Calculated properties

When Br₈Fe₂NaTl (C2/m) is calculated with r²SCAN+U+rVV10, the Fe-projected spin moment magnitude from a calculation with spin-orbit coupling is 3.88 μ_B.